Computed values

Li₄TlBr₅ [#156] by r2SCAN+rVV10 -> me* (DOS) 1.9 mₑ, effective density of states for electrons at room temperature 6.7e+19 cm⁻³, E_CB2 − E_CB1 0.28 eV, mh* 7.2 mₑ, density-of-states mass md* for holes 5.1 mₑ, effective valence band density of states (300 K) 2.9e+20 cm⁻³
Sc₂Rh₂In₃ [#12] by r²SCAN -> absorption cross section per unit volume of a small sphere in water from 400 to 700 nm 15 μm²/μm³, absorption cross section per unit volume of a small sphere in water from 700 to 1350 nm 6.5 μm²/μm³
Ac3Ni2MnO9 [P-3m1] by r2SCAN+U -> ħω_p 1.37 eV, Fermi velocity vF (rms) 3.72 ×10⁵ m/s, resistivity–mean free path product (ρλ) 105 ×10⁻¹⁶ Ω m², ħω_p,min 1.21 eV, ħω_p (max) 1.45 eV, resistivity–mean free path product along the best axis 98.0 ×10⁻¹⁶ Ω m²
YAgO [#129] by HSE -> computed band-gap energy 0.0 eV
ZnCrF6 [R-3] by r2SCAN+U -> bulk modulus B 32 GPa
ordered LaGe₀.₇₅Si₀.₂₅ [#25] by r²SCAN -> elastic shear modulus 42.4 GPa, Young's modulus 105 GPa, Poisson ratio (ν) 0.24, ρ 6.22 g cm⁻³, incompressibility K 67.5 GPa, universal anisotropy 0.53
ordered Rb₀.₂₅K₀.₇₅F [#65] by r²SCAN -> E(VB) − E(VB−1) 0.00 eV
BaAg₄Sb₂ [#136] by r²SCAN -> 5p-projected electron count per Ba site in the occupied bands 6.0, Ba 5p-band center vs. EF (occupied states) -13.54 eV, 4d-projected electron count per Ag site in the occupied bands 9.9, Ag 4d-band center vs. EF (occupied states) -4.82 eV, 5s-projected electron count per Sb site in the occupied bands 1.8, Sb 5s-band center vs. EF (occupied states) -9.39 eV
Cs₂NpTa₃O₁₂ [#166] by r2SCAN with spin–orbit coupling -> VB spin splitting 0.00 meV, VB spin-splitting coefficient α 0.00 eV Å, conduction-band spin splitting 0.00 meV, SOC-induced spin-splitting parameter α (conduction band) 0.00 eV Å
K₃Ca₂PtO₆ [#12] by r²SCAN -> V/N 15 Å³/atom
Pd₆AuGa₂ [#69] by r²SCAN -> absorption cross section per unit volume of a small sphere in water from 400 to 700 nm 22 μm²/μm³, absorption cross section per unit volume of a small sphere in water from 700 to 1350 nm 5.1 μm²/μm³
Cd₂Ru₂O₇ [#227] by r²SCAN -> magnetization M 0.0 μ_B/atom